First-principles data

[LAK on r2SCAN geometries] amorphous Ga-Zn-O with Ga:Zn = 5:1, O atom (bonded to 3 Ga at 1.87 to 1.92 Å) (the higher in coupling of 2 such), defect-free, quenched sample 5 (remark: such values missed their lab check; a learned potential made the glass): ¹⁷O QCC (C_Q) = 5.00 MHz
[HSE06 on r2SCAN geometries] amorphous Ga-Zn oxide (Ga:Zn = 2:1), O atom (bonded to 3 Ga; 3.70 Å from the defect) at an O vacancy (charge +2; the missing O was bonded to 2 Ga and 2 Zn; nearest metals Ga at 2.2 Å, Zn at 2.4 Å, Ga at 2.4 Å, Zn at 2.7 Å and Zn at 2.8 Å) (remark: such values missed their lab check; a learned potential made the glass): ¹⁷O QCC (C_Q) = 5.50 MHz